DFT results

Formula & Symmetry & Theory & Remark & Minimum optical phonon frequency ω_min at the Γ point (imaginary modes negative) [cm^-1] \\
\hline
ZrTi3C2S2 & P3m1, trigonal & PET-OMat-S (machine-learned potential) & - & 129.7 \\
Ba2GaSnAs & P2_1/m, monoclinic & GGA-PBEsol & - & 40.75 \\
Mg2FeGa3 & Cmcm & GGA-PBEsol & - & 75.47 \\
LaYAu4 & P4/mmm, tetragonal & MACE-MPA-0 (machine-learned potential) & - & 27.32 \\
TiMo2RuN4 & P-3m1, trigonal & GGA-PBEsol & - & 65.61 \\
Cd2HgO3 & Imm2, orthorhombic & GGA-PBEsol & - & 29.72 \\
Ta4AlSi & I422, tetragonal & MACE-MPA-0 (machine-learned potential) & - & 70.72 \\
MgIrP & Pnma, orthorhombic & GGA-PBEsol & - & 56.37 \\
Co3Ni2O8 & C2/m, monoclinic & GGA-PBEsol & - & 166.9 \\
Ca2CuAl3 & P6_3/mmc, hexagonal & SevenNet-l3i5 (machine-learned potential) & - & 85.10 \\
Zr5AgIn4 & P4/mmm & MACE-MPA-0 (machine-learned potential) & - & 43.17 \\
AgCuF6 & R-3, rhombohedral & SevenNet-0 (machine-learned potential) & - & 50.88 \\
Ca8Mg2In & Imm2, orthorhombic & PET-MAD-S 1.6 (machine-learned potential) & - & -29.91 \\
AgGaSTe & Cc, monoclinic & GGA-PBEsol & - & 31.89 \\
MnFe2Ni & P3m1, trigonal & MEAM (force field) & - & 85.22 \\
Zr2Pt2AlBi & I-42d, tetragonal & GGA-PBEsol & - & 81.97 \\
YInSe3 & P2_1/m, monoclinic & GGA-PBEsol & - & 20.43 \\
CuGeSiP3 & Cm & PET-OMAD-S (machine-learned potential) & - & 88.64 \\
FePt2Au & R-3m, rhombohedral & GGA-PBEsol & - & 42.85 \\
Fr2TlAlF6 & Fm-3m, cubic & PET-MAD-S 1.6 (machine-learned potential) & - & 48.63 \\
FePt3Cu2 & Cmmm, orthorhombic & EAM (force field) & - & 71.41 \\
YCuP & P-6m2, hexagonal & PET-OMat-S (machine-learned potential) & - & 103.3 \\
IrCo3Ni2 & P3m1, trigonal & GGA-PBEsol & - & 70.90 \\
Ge5Si4C & R3m, rhombohedral & PET-OMat-S (machine-learned potential) & - & 53.28 \\
Fe3Ga2 & R-3m, rhombohedral & GGA-PBEsol & - & 85.02 \\
Pd3Au3Ga2 & P-62m & PET-MAD-S 1.6 (machine-learned potential) & - & 51.49 \\
Ta6RhPt5 & Immm, orthorhombic & GGA-PBEsol & - & 96.96 \\
NiCu4Al2 & R3m, rhombohedral & MACE-MPA-0 (machine-learned potential) & - & 57.43 \\
InAlSe2 & P-1, triclinic & GGA-PBEsol & - & 14.77 \\
Sc7Rh2Se2 & Imm2, orthorhombic & GGA-PBEsol & - & 72.65 \\
Ga2Al3P3Sb2 & Imm2, orthorhombic & PET-OMat-S (machine-learned potential) & - & 60.57 \\
Au4Ag & C2/m, monoclinic & SevenNet-l3i5 (machine-learned potential) & doubtful & 59.78 \\